First-principles data

crystal & space group & case & functional & remark & result \\
\hline
LaBi2FeO6 & R3 & Pb substituting for Bi (6-fold site), 1 in 8 & DFT (LDA) & doubtful & calculated widest DOS gap near the Fermi level E$_F$ 0.311 eV \\
(11$\bar{2}$0)-oriented GeMgN$_2$ surface & R3m, rhombohedral & 4.8-Å-thick slab & DFT (r2SCAN) & - & mean nearest-neighbour distance 1.835 Å; slab thickness d between the centres of the outermost atoms 3.534 Å; minimum interatomic distance 1.725 Å \\
ordered GaTe$_{0.5}$Se$_{0.5}$ & R3m, rhombohedral & two-dimensional (2D) nanosheet, layer count 2 & hybrid DFT (HSE06) & doubtful & conduction band minimum below the vacuum level 3.53 eV \\
L12 Fe$_3$Pt & - & Pb$_\text{Pt}$, 12.5% Pb substitution & TPSS & - & DOS within ~0.4 eV of E$_F$ 1.055 states/eV per atom; spin polarization near E$_F$ -45.96 %; M$_{tot}$ per cell 65.03 μB; maximum local spin moment 2.628 μB \\
HfTiO4 & I-4m2 & - & SevenNet-l3i5 (machine-learned potential) & - & cell volume per atom 13.0 Å3/atom \\
H$_5$La$_2$ & I4$_1$/amd, tetragonal & neutral V$_\text{H}$ (14-fold site), 28-atom simulation cell & DFT (LDA) & doubtful: the average over energy may be far from the value at the Fermi level itself, and can even change the other way & DOS within ~0.4 eV of E$_F$ 0.191 states/eV per atom \\
(11$\bar{2}$0)-oriented ordered ZnS$_{0.75}$Se$_{0.25}$ surface & P3m1, trigonal & 7.7-Å-thick slab & hybrid DFT (HSE06) & - & calculated electronic band gap 3.66 eV \\
ordered W$_{0.5}$Mo$_{0.5}$N & P3m1, trigonal & - & DFT (PBEsol) & - & DOS within ~0.4 eV of E$_F$ 0.393 states/eV per atom \\
ordered Cd$_{0.25}$Hg$_{0.75}$Se & P$\bar{4}$2m, tetragonal & Mg$_\text{Hg}$ (site 2 of 2), -0.5% (001) epitaxial strain, dopant fraction 1/12 & DFT (LDA) & doubtful: it includes the strain energy of another functional's geometry & substitutional energy -1.97 eV \\
MgMnO$_8$Rh$_4$ & F$\bar{4}$3m, cubic & - & optB88-vdW & doubtful: it includes the strain energy of another functional's geometry & formation enthalpy -1.41 eV atom⁻¹ \\
Pb$_3$Se$_2$Te & C2/c, monoclinic & - & DFT (r2SCAN) & - & calculated lowest direct band-gap energy E$_{dir}$ 0.798 eV \\
(110)-oriented γ-AlTi surface & - & 4.0-Å-thick slab & DFT (PBEsol) & - & DOS within ~0.2 eV of E$_F$ 2.178 states/eV per atom \\
(100)-oriented S$_2$Sc$_2$Se surface & I$\bar{4}$m2, tetragonal & 3.8-Å-thick slab & DFT (LDA) & - & ionization potential 6.09 eV \\
ordered MoSe$_{0.5}$Te$_{1.5}$ & P3m1, trigonal & neutral Mo$_\text{Te}$ (site 3 of 3), 24-atom simulation cell & rev-vdW-DF2 & - & calculated widest DOS gap near the Fermi level E$_F$ 0.267 eV; calculated energy of the lowest unoccupied state relative to the highest occupied state 0.000 eV \\
(100)-oriented Al$_6$Co surface & C2/m, monoclinic & 12.9-Å-thick slab & DFT (PBEsol) & - & work function Φ 4.18 eV \\
(100)-oriented Ni$_2$Se$_2$Tl surface & I4/mmm, tetragonal & 7.6-Å-thick slab & DFT (PBE) & - & E$_{surf}$ 0.37 J/m² \\
(11$\bar{2}$0)-oriented AlB$_2$ surface & P6/mmm, hexagonal & 9.0-Å-thick slab & SevenNet-0 (machine-learned potential) & - & E$_{surf}$ 1.43 J/m² \\
ordered Mg$_{0.2}$Zn$_{0.8}$O & R3m, rhombohedral & - & DFT (PBE) & - & formation enthalpy -1.65 eV atom⁻¹ \\
orthorhombic SiS2 & Ibam & Sn substituting for Si, 1 in 16 & HSE06@PBE & - & calculated widest DOS gap near the Fermi level E$_F$ 3.538 eV; calculated energy of the lowest unoccupied state relative to the highest occupied state 3.538 eV \\
(010)-oriented ordered Hf$_{0.5}$Zr$_{0.5}$O$_2$ surface & Pc, monoclinic & 10.5-Å-thick slab & DFT (PBEsol) & - & conduction band minimum below the vacuum level 3.26 eV \\
Al$_2$As$_2$In$_3$P$_3$ & R3m, rhombohedral & - & PET-MAD-S 1.6 (machine-learned potential) & - & cell volume per atom 24.6 Å3/atom \\
(110)-oriented AlN surface & F$\bar{4}$3m, cubic & 6.2-Å-thick slab & PBE+D3(BJ) & doubtful: it includes the strain energy of another functional's geometry & E$_{surf}$ 2.59 J/m² \\
Cs2MgCdBr6 & P-3m1 & - & DFT (PBE) & - & CBM effective mass 0.45 m0 \\
Na4PdAu3Pb4 & C222 & - & DFT (PBEsol) & - & DOS within ~0.4 eV of E$_F$ 0.311 states/eV per atom; energy relative to the composition-weighted average of NaAuPb and NaPdPb in their Fmmm forms -7.066 meV/atom \\